DFT-PBE run on monoclinic NaSb (P2_1/c, no. 14), +1.5% [100] uniaxial strain finished: hole mass (harmonic mean over directions) = 0.606 m_e, energy relative to the unstrained cell = 0.254 meV/atom, uniaxial stress, positive in tension = 0.285 GPa